We ran HSE06 with r2SCAN's spin-orbit shift on a MgCl$_{2}$/WTeS heterobilayer and found that its calculated E$_{g}$(WTeS) is 1.65 eV and its calculated E$_{g}$(MgCl$_{2}$) is 7.44 eV.